Calculated properties

Task: estimate the PBE0-D3(BJ)/SMD//B3LYP-D4 result for hydrolysis of the Si–N bond in the SiCN cluster model Si(NH2)3-N(CH3)SiH3 by H2O in aqueous solution (3 additional explicit water molecules, pure water, associative mechanism) (remark: this method missed its lab check; probably overstates the barrier, as another protonated group would leave first; ωB97M-V's Si-N barriers are far below those from measured etch rates).
Answer: Gibbs free energy of activation ΔG‡ at 25 °C for the greatest climb from the reactants or any previously reached minimum (whether or not on the path) 92.6 kJ mol⁻¹ and log10 of the reaction rate per bond in 1/s from the Eyring equation for pure water at 25 °C -3.4

Q: What does ωB97M-V/C-PCM//B3LYP-D4 give for the aqueous cleavage of the Si-Si bond of SiH3-SiH3 (a cluster model of silicon) by water (helped by F⁻) (3 additional explicit waters, etchant concentration 1 mol/L, associative mechanism, alternative to the lowest-energy path located) (remark: this method missed its lab check)?
A: The overall free-energy barrier ΔG‡ (25 °C, largest climb from the reactants or any earlier minimum) is 94.0 kJ mol⁻¹.

Q: What does r²SCAN-D4/SMD//B3LYP-D4 give for the Si(NH2)2(OH)-NH2 + H2O reaction in aqueous solution (Si–N cleavage, silicon nitride cluster model) (3 additional explicit water molecules, pure water, associative mechanism) (remark: this method missed its lab check; ωB97M-V's Si-N barriers are far below those from measured etch rates)?
A: The overall free-energy barrier ΔG‡ (25 °C, largest climb from the reactants or any earlier minimum) is 39.0 kJ mol⁻¹ and the log10 of the reaction rate per bond in 1/s from the Eyring equation for pure water at 25 °C is 6.0.

Task: estimate the ωB97M-V/C-PCM//B3LYP-D4 result for the aqueous oxidation of the Si-Si bond of Si(OH)-Si across the dimer of a nine-atom cage cut from Si(100) and capped with H (a cluster model of silicon) by peracetic acid (3 further explicit waters, etchant at 1 mol/L, multistep oxidation) (remark: this method missed its lab check).
Answer: overall free-energy barrier ΔG‡ (25 °C, largest climb from the reactants or any earlier minimum) 87.6 kJ mol⁻¹ and log10 of the Eyring rate constant per bond (s⁻¹) at 25 °C and 1 M etchant -2.5

Q: What does ωB97M-V/SMD//B3LYP-D4 give for the aqueous cleavage of the B-N bond of B(NH2)(OH)-NHB(NH2)2 (a cluster model of boron nitride) by HF with H3O⁺ (3 further explicit waters, etchant at 1 mol/L, its parts already together, associative path) (remark: this method missed its lab check; probably overstates the barrier, as another protonated group would leave first; rough, as its top isn't a saddle)?
A: The overall free-energy barrier ΔG‡ (25 °C, largest climb from the reactants or any earlier minimum) is 70.4 kJ mol⁻¹ and the log10 of the reaction rate per bond in 1/s from the Eyring equation at 25 °C with the preassociated etchant complex at 1 M is 0.5.

Q: What does LC-ωPBE-D3(BJ)/SMD//B3LYP-D4 give for the hydrolytic splitting of the Ge–Ge bond of the Ge model cluster GeH2(GeH3)-GeH3 in water with the help of HF (adduct-free direct pathway, 1 M etchant, 3 added explicit waters) (remark: this method missed its lab check; ωB97M-V's barriers for Ge and SiGe are far above those from measured etch rates)?
A: The overall free-energy barrier ΔG‡ (25 °C, largest climb from the reactants or any earlier minimum) is 177.1 kJ mol⁻¹ and the log10 of the Eyring rate constant per bond (s⁻¹) at 25 °C and 1 M etchant is -18.2.

Q: What does r²SCAN-D4/SMD//B3LYP-D4 give for Si–Si scission by H2O(l) at Si(OH)F-Si in a Si(100) cluster model (edge site, H-terminated Si10 cage) (microsolvated by 3 additional waters, in pure water, direct adduct-free channel) (remark: this method missed its lab check)?
A: The overall free-energy barrier ΔG‡ (25 °C, largest climb from the reactants or any earlier minimum) is 68.3 kJ mol⁻¹ and the log10 of the reaction rate per bond in 1/s from the Eyring equation for pure water at 25 °C is 0.8.

Q: What does ωB97M-V/C-PCM//B3LYP-D4 give for the acidic hydrolysis of Ge(OH)3-OSi(OH)3 (model cluster for the oxide of SiGe) at its Ge–O bond using H3O⁺ in aqueous medium (1 M etchant, 3 more waters treated explicitly, associative channel) (remark: this method missed its lab check; probably too high, as the hydronium must stay beside the bond)?
A: The overall free-energy barrier ΔG‡ (25 °C, largest climb from the reactants or any earlier minimum) is 72.7 kJ mol⁻¹ and the log10 of the Eyring rate constant per bond (s⁻¹) at 25 °C and 1 M etchant is 0.1.

Task: estimate the DLPNO-CCSD(T)/CBS//B3LYP-D4 plus ωB97M-V/SMD solvation result for the aqueous hydrolysis of the silicon model compound Si(SiH3)2(OH)-SiH3 at the Si-Si bond (direct mechanism in pure water, no adduct, 3 extra explicit H2O, alternative to the lowest-energy path found) (remark: this method missed its lab check).
Answer: overall free-energy barrier ΔG‡ (25 °C, largest climb from the reactants or any earlier minimum) 122.9 kJ mol⁻¹

Q: What does PBE0-D3(BJ)/SMD//B3LYP-D4 give for the aqueous cleavage of the Zn-O bond of Zn(OH)(H2O)2-OGa(OH)2(H2O) (a cluster model of an oxide of In, Ga, Zn or Sn, such as IGZO or ITO) by H2O2 (keeping its O-O bond) (3 further explicit waters, etchant at 1 mol/L, a path on which the metal first binds the new group) (remark: this method missed its lab check; the metal has fewer neighbors than in many solids, so may react far more easily than its film; the metal may hold too few waters; ωB97M-V's barriers on metals are below measured ones; forms with a further bridge, which can be much lower, were left out)?
A: The overall free-energy barrier ΔG‡ (25 °C, largest climb from the reactants or any earlier minimum) is 17.1 kJ mol⁻¹ and the log10 of the Eyring rate constant per bond (s⁻¹) at 25 °C and 1 M etchant is 9.8.

Task: estimate the ωB97M-V/SMD//B3LYP-D4 result for HCl-mediated Sn–O bond scission in aqueous Sn(OH)3-OSn(OH)2CH3 (a molecular model of a tin-oxo photoresist) (3 more waters included explicitly, 1 mol dm⁻³ etchant with its components already associated, metal first takes up the new ligand) (remark: this method missed its lab check; the metal has fewer neighbors than in many solids, so may react far more easily than its film; the metal may hold too few waters; ωB97M-V's barriers on metals are below measured ones; forms with a further bridge, which can be much lower, were left out).
Answer: overall free-energy barrier ΔG‡ (25 °C, largest climb from the reactants or any earlier minimum) 31.9 kJ mol⁻¹ and log10 of the reaction rate per bond in 1/s from the Eyring equation at 25 °C with the preassociated etchant complex at 1 M 7.2

Q: What does DLPNO-CCSD(T)/CBS//B3LYP-D4 plus ωB97M-V/SMD solvation give for OH⁻ attack on Ge(OH)3-H in water leading to Ge–H cleavage (1 M etchant, 3 more waters treated explicitly, associative channel) (remark: this method missed its lab check; ωB97M-V's barriers for Ge and SiGe are far above those from measured etch rates)?
A: The overall free-energy barrier ΔG‡ (25 °C, largest climb from the reactants or any earlier minimum) is 104.0 kJ mol⁻¹ and the log10 of the Eyring rate constant per bond (s⁻¹) at 25 °C and 1 M etchant is -5.4.

Q: What does PBE0-D3(BJ)/SMD//B3LYP-D4 give for the aqueous cleavage of the Ga-N bond of [Ga(OH)3-NH2]⁻ (a cluster model of GaN in an alkali) by HCl (3 further explicit waters, etchant at 1 mol/L, its parts already together, a path on which the metal first binds the new group) (remark: this method missed its lab check; the metal has fewer neighbors than in many solids, so may react far more easily than its film; the metal may hold too few waters; ωB97M-V's barriers on metals are below measured ones)?
A: The overall free-energy barrier ΔG‡ (25 °C, largest climb from the reactants or any earlier minimum) is 36.9 kJ mol⁻¹ and the log10 of the reaction rate per bond in 1/s from the Eyring equation at 25 °C with the preassociated etchant complex at 1 M is 6.3.

Q: What does ωB97M-V/SMD//B3LYP-D4 give for the aqueous cleavage of the Si-O bond of Si(OH)3-OH by NH3 (3 further explicit waters, etchant at 1 mol/L, associative path) (remark: this method missed its lab check)?
A: The overall free-energy barrier ΔG‡ (25 °C, largest climb from the reactants or any earlier minimum) is 110.5 kJ mol⁻¹, the log10 of the Eyring rate constant per bond (s⁻¹) at 25 °C and 1 M etchant is -6.6 and the log k2 (Eyring, per bond, k2 in M⁻¹ s⁻¹, 25 °C, infinite dilution) is -6.6.

Q: What does ωB97M-V/SMD//B3LYP-D4 give for HF2⁻ attack in aqueous solution that breaks the Si–Si bond of SiF2-Si on a (100)-type edge of a ten-atom silicon cage passivated with hydrogen (1 M etchant, 3 more waters treated explicitly, associative channel) (remark: this method missed its lab check; rough, as its top isn't a saddle)?
A: The overall free-energy barrier ΔG‡ (25 °C, largest climb from the reactants or any earlier minimum) is 39.7 kJ mol⁻¹, the log10 of the Eyring rate constant per bond (s⁻¹) at 25 °C and 1 M etchant is 5.8 and the log k2 (Eyring, per bond, k2 in M⁻¹ s⁻¹, 25 °C, infinite dilution) is 6.5.

Task: estimate the ωB97M-V/C-PCM//B3LYP-D4 result for Si–C bond scission in SiF3-CH3, a molecular model of low-k organosilicate glass, via acidic hydrolysis with H3O⁺ in water (1 further explicit water, etchant at 1 mol/L, an alternative to the lowest path found, direct path with no adduct) (remark: this method missed its lab check; a structure keeps a stray imaginary mode; with so few waters the separated reactants lie too high, so the etchant seems too reactive).
Answer: overall free-energy barrier ΔG‡ (25 °C, largest climb from the reactants or any earlier minimum) 205.9 kJ mol⁻¹

Q: What does ωB97M-V/C-PCM//B3LYP-D4 give for silicon–oxygen bond rupture by OH⁻ together with N(CH3)4⁺ in water for the Si(OSiH3)2(CH3)–OSiH3 cluster representing a low-k organosilicate (reactants plus 3 explicit H2O, preformed etchant complex conc. 1 M, associative mechanism) (remark: this method missed its lab check)?
A: The overall free-energy barrier ΔG‡ (25 °C, largest climb from the reactants or any earlier minimum) is 51.6 kJ mol⁻¹ and the log10 of the reaction rate per bond in 1/s from the Eyring equation at 25 °C with the preassociated etchant complex at 1 M is 3.8.

Q: What does DLPNO-CCSD(T)/CBS//B3LYP-D4 plus ωB97M-V/SMD solvation give for the Si(OH)3-NHSiH3 + NH3 reaction in water (Si–N bond breaking, silicon nitride cluster model) (3 additional explicit waters, etchant concentration 1 mol/L, associative mechanism, alternative to the lowest-energy path located) (remark: this method missed its lab check; ωB97M-V's Si-N barriers are far below those from measured etch rates)?
A: The overall free-energy barrier ΔG‡ (25 °C, largest climb from the reactants or any earlier minimum) is 90.0 kJ mol⁻¹.

Task: estimate the PBE0-D3(BJ)/SMD//B3LYP-D4 result for the aqueous cleavage of the Si-O bond of Si(OH)3-OSiH3 (a cluster model of SiO2) by HF (6 further explicit waters, etchant at 1 mol/L, associative path) (remark: this method missed its lab check).
Answer: overall free-energy barrier ΔG‡ (25 °C, largest climb from the reactants or any earlier minimum) 59.6 kJ mol⁻¹ and log10 of the Eyring rate constant per bond (s⁻¹) at 25 °C and 1 M etchant 2.3

Q: What does ωB97M-V/C-PCM//B3LYP-D4 give for H3PO4-assisted hydrolysis of the Si–O bond in Si(OSiH3)2(CH3)-OSiH3 (a low-k organosilicate cluster model) in aqueous solution (1 M etchant, 3 more waters treated explicitly, associative channel) (remark: this method missed its lab check)?
A: The overall free-energy barrier ΔG‡ (25 °C, largest climb from the reactants or any earlier minimum) is 117.5 kJ mol⁻¹ and the log10 of the Eyring rate constant per bond (s⁻¹) at 25 °C and 1 M etchant is -7.8.

Q: What does PBE0-D3(BJ)/SMD//B3LYP-D4 give for the aqueous cleavage of the Ga-N bond of [Ga(OH)3-NH2]⁻ (a cluster model of GaN in an alkali) by F⁻ (3 further explicit waters, etchant at 1 mol/L, an alternative to the lowest path found, a path on which the metal first binds the new group) (remark: this method missed its lab check; continuum solvation is poor at so high a charge; the metal has fewer neighbors than in many solids, so may react far more easily than its film; the metal may hold too few waters; ωB97M-V's barriers on metals are below measured ones)?
A: The overall free-energy barrier ΔG‡ (25 °C, largest climb from the reactants or any earlier minimum) is 50.1 kJ mol⁻¹.

Task: estimate the PBE0-D3(BJ)/SMD//B3LYP-D4 result for the Si(NH2)2F-NHSiH3 + H2SO4 reaction in water (Si–N bond breaking, silicon nitride cluster model) (reactants plus 3 explicit H2O, preformed etchant complex conc. 1 M, associative mechanism) (remark: this method missed its lab check; probably overstates the barrier, as another protonated group would leave first; ωB97M-V's Si-N barriers are far below those from measured etch rates).
Answer: overall free-energy barrier ΔG‡ (25 °C, largest climb from the reactants or any earlier minimum) 37.6 kJ mol⁻¹ and log10 of the reaction rate per bond in 1/s from the Eyring equation at 25 °C with the preassociated etchant complex at 1 M 6.2

Task: estimate the ωB97M-V/SMD//B3LYP-D4 result for the aqueous cleavage of the Si-O bond of Si(OH)3-OAs(OH)2 (a cluster model of arsenic-doped oxide) by water (3 additional explicit water molecules, pure water, associative mechanism) (remark: this method missed its lab check).
Answer: overall free-energy barrier ΔG‡ (25 °C, largest climb from the reactants or any earlier minimum) 80.5 kJ mol⁻¹ and log10 of the reaction rate per bond in 1/s from the Eyring equation for pure water at 25 °C -1.3

Q: What does PBE0-D3(BJ)/SMD//B3LYP-D4 give for the aqueous cleavage of the In-O bond of In(OH)F(H2O)-OIn(OH)2(H2O) (a cluster model of In2O3) by H3PO4 (3 further explicit waters, etchant at 1 mol/L, a path on which the metal first binds the new group) (remark: this method missed its lab check; the metal has fewer neighbors than in many solids, so may react far more easily than its film; the metal may hold too few waters; ωB97M-V's barriers on metals are below measured ones; forms with a further bridge, which can be much lower, were left out)?
A: The overall free-energy barrier ΔG‡ (25 °C, largest climb from the reactants or any earlier minimum) is 38.0 kJ mol⁻¹ and the log10 of the Eyring rate constant per bond (s⁻¹) at 25 °C and 1 M etchant is 6.1.